First-principles data

The (331) facet of fcc actinium was studied in r2SCAN, where its work function φ equals 2.82 eV. Within r2SCAN, the (114) facet of Ir2LaSi (space group I41/amd) is found to have a work function φ of 3.87 eV.